First-principles data

According to SevenNet-l3i5 (machine-learned potential), NiPdGe (space group P-62m) has a formation energy of -0.4 eV atom⁻¹. According to PBE+D3(BJ), InGaAl2Sb4 (space group P-4m2) (remark: doubtful: it includes the strain energy of another functional's geometry) has a formation energy of -0.1 eV atom⁻¹. According to revPBE, Ba2TiPbO6 (space group P4/mmm) (remark: doubtful: it includes the strain energy of another functional's geometry) has a formation energy of -2.1 eV atom⁻¹. At the r2SCAN level, LiAuCl2 (space group P4/mmm) (remark: doubtful: it includes the strain energy of another functional's geometry) shows a formation energy of -0.8 eV atom⁻¹. According to revPBE, TiNi3GeSi3 (space group Pm) (remark: doubtful: it includes the strain energy of another functional's geometry) has a formation energy of -0.3 eV atom⁻¹. At the PET-OMat-S (machine-learned potential) level, TiPdTe2S2 (space group P2/m) shows a formation energy of -0.5 eV atom⁻¹. At the PBEsol level, NaKMnF4 (space group I4mm) shows a formation energy of -2.5 eV atom⁻¹. At the PET-OMAD-S (machine-learned potential) level, Ba2Hf2P3Cl3 (space group P-6m2) shows a formation energy of -1.4 eV atom⁻¹. At the MACE-MPA-0 (machine-learned potential) level, Mg2CuZnO4 (space group Amm2) shows a formation energy of -1.9 eV atom⁻¹. According to PBE, Hf4SSe7 (space group Cm) (remark: doubtful: it includes the strain energy of another functional's geometry) has a formation energy of -1.4 eV atom⁻¹. According to RPBE, AgPd2Sn (space group F-43m) has a formation energy of -0.2 eV atom⁻¹. According to SevenNet-0 (machine-learned potential), GeSiO4 (space group C2221) has a formation energy of -2.2 eV atom⁻¹. According to PET-OMAD-S (machine-learned potential), HgGaSeTe (space group P4/mmm) has a formation energy of -0.2 eV atom⁻¹. At the PBE level, nickel(III) phosphate (space group P3121) shows a formation energy of -1.5 eV atom⁻¹. At the PBE level, Pb4CdS4Se (space group Cm) shows a formation energy of -0.6 eV atom⁻¹. At the revPBE level, C3Si (space group P63mc) (remark: doubtful: it includes the strain energy of another functional's geometry) shows a formation energy of 0.5 eV atom⁻¹. According to PET-OMat-S (machine-learned potential), InAlP2 (space group P-6m2) has a formation energy of -0.1 eV atom⁻¹. At the RPBE level, Cd2Zn2S3Se (space group P3m1) shows a formation energy of -0.7 eV atom⁻¹. At the SevenNet-l3i5 (machine-learned potential) level, Li4Ti2SiGeO10 (space group P-4m2) shows a formation energy of -2.5 eV atom⁻¹. According to PBEsol, Te2Nb2O9 (space group Fdd2) has a formation energy of -2.0 eV atom⁻¹. According to SevenNet-0 (machine-learned potential), copper dialuminide (space group P-3m1) has a formation energy of -0.1 eV atom⁻¹. Experimentally, CuAl2 (I4/mcm) has a formation enthalpy of -9.75 kcal/mol (298 K). According to PBE, Co2ZnGe (space group Fm-3m) has a formation energy of -0.1 eV atom⁻¹. According to PBE+D3(BJ), copper iodide (space group P3m1) has a formation energy of -0.3 eV atom⁻¹. Experiment gives CuI (F-43m) a formation enthalpy of -67.8 kJ/mol (298.15 K). According to PBEsol, BaCaZr2O6 (space group Cmmm) has a formation energy of -3.3 eV atom⁻¹. According to PET-MAD-S 1.6 (machine-learned potential), Cs3FBr2 (space group P-6m2) has a formation energy of -2.3 eV atom⁻¹. At the PBEsol+D3(BJ) level, Al4TeSe2S (space group P3m1) (remark: doubtful: it includes the strain energy of another functional's geometry) shows a formation energy of -0.5 eV atom⁻¹. According to PBEsol, FeB-type zirconium monosilicide has a formation energy of -1.0 eV atom⁻¹. In the lab, it shows a formation enthalpy of -37 kcal/mol (FeB type, 298 K). At the PET-OMat-S (machine-learned potential) level, CuZnS2 (space group C2/m) shows a formation energy of -0.3 eV atom⁻¹. According to PET-OMat-S (machine-learned potential), Y2Ge2Te5 (space group P-3m1) (remark: doubtful: it includes the strain energy of another functional's geometry) has a formation energy of -0.8 eV atom⁻¹. At the PBE level, Mn2NiO3 (space group P-3m1) shows a formation energy of -1.1 eV atom⁻¹. At the LDA level, scandium thiophosphate (space group I-4) shows a formation energy of -0.9 eV atom⁻¹. At the PBE level, Pb2TiSnO6 (space group P4mm) (remark: doubtful: it includes the strain energy of another functional's geometry) shows a formation energy of -1.8 eV atom⁻¹.